DFT results

Co2NiSi6 in I4/mmm (+1.6% biaxial strain in the (110) plane, other dimensions held) was studied in DFT-PBE, where its density of states within about 0.2 eV of the Fermi level equals 0.282 states/eV per atom, its energy relative to the unstrained cell equals 7.224 meV/atom and its mean in-plane stress, positive in tension equals 5.470 GPa.
TaSnSe₄ in P2/m was studied in DFT (LDA), where its density of states within about 0.2 eV of the Fermi level equals 0.449 states/eV per atom.
Ca₃Ga in Fm3̄m (under 4 GPa pressure) was studied in DFT-r2SCAN, where its density of states within about 0.2 eV of the Fermi level equals 0.700 states/eV per atom and its mean Fermi velocity equals 3.570 10⁵ m/s.
A15 Nb₃Ga in Pm3̄n was studied in DFT-PBE, where its density of states within about 0.2 eV of the Fermi level equals 1.554 states/eV per atom.